Simulation summary

When SnPdLi (P4/nmm, No. 129) (wavelength: 633, thickness: 10) is calculated with r2SCAN+rVV10, from the optical spectrum, the free-carrier plasma frequency ω$_{p}$ is 5.47 eV.
We ran DD-r2SCANH with spin-orbit coupling on CdCuSeI (Pna2$_{1}$, No. 33) and found that its calculated E$_{gap}$ is 1.68 eV.
We ran Meep, on r2SCAN with the gap of HSE06 on GaMg$_{2}$AgSe$_{4}$ (I$\bar{4}$2m, No. 121) and found that its metalens zone efficiency at 532 nm is 62.2 %.
When the (131) surface of Ti5VC6 (C2/m) is calculated with r2SCAN, the γ$_{surf}$ is 1.63 J m-2.
When a (110) slab of In$_{5}$Bi$_{3}$O$_{12}$ (Ia$\bar{3}$d, No. 230) is calculated with r2SCAN (remark: may be polar), the γ$_{surf}$ is 1.04 J m-2.
We ran Boltzmann equation in r2SCAN+D4 on 1T-HfS2 (P-3m1) and found that its r2SCAN BTE coherent share of κ$_{lat}$ at 300 K is 1.00 %, its average lattice thermal conductivity at 300 K from the Boltzmann transport equation with r2SCAN is 13.04 W/(m·K), its average frequency-normalised phonon broadening at 300 K from r2SCAN including dispersion interactions is 2.9 %, its worst-direction phonon thermal conductivity k$_{ph}$ at 300 K (Boltzmann transport, r2SCAN) is 1.97 W/(m·K) and its lattice thermal conductivity anisotropy κ$_{max}$/κ$_{min}$ at 300 K (dispersion-corrected r2SCAN) is 9.4.
We ran PBEsol+DMFT at 600 K with no U on the anions, paramagnetic, from the conductivity under 0.5 eV on AlTi4N3 (P63/mmc) (double counting: following, bands: pbesol, kelvin: 600, wavelength: 5000) and found that its ħω_p (DMFT, σ(ω) integrated from 0 to 0.5 eV) is 3.11 eV.
When MoGaO$_{4}$ (I4$_{1}$md, No. 109) is calculated with Boltzmann equation in r2SCAN+U (remark: without scattering by spins), the κ$_{L}$,max/κ$_{L}$,min at 300 K from the r²SCAN+U phonon BTE is 1.02, the r2SCAN+U BTE phonon thermal conductivity κ$_{ph}$ in the direction of poorest heat conduction at 300 K is 12.10 W/(m·K) and the directionally averaged κ$_{L}$ at 300 K (BTE, r2SCAN+U) is 12.16 W/(m·K).